Computed values

transition-state theory on HSE06-D3(BJ)//r2SCAN+rVV10 predicts that the reaction O-H* + Ru(EtCp)2 → O-Ru(EtCp)* + EtCpH (Ru(EtCp)2 = bis(ethylcyclopentadienyl)ruthenium) at a full inhibitor layer of (3-aminopropyl)triethoxysilane (bound by APTES + H* → SiC7H18NO2* + C2H6O; 1.4 per nm²), less one molecule per cell, on amorphous SiO₂ with 4.1 OH/nm² (surface cell area 1.45 nm², p = 10 Pa) (remark: not checked against measurements; one patch of a glass that a learned potential made; the slab has a lower form; with estimated vibrations) has a log10 of the rate constant of desorption of the gaseous product in s⁻¹ (250 °C) of 8.0 and a log10 of the reaction probability per collision (250 °C) of -21.1.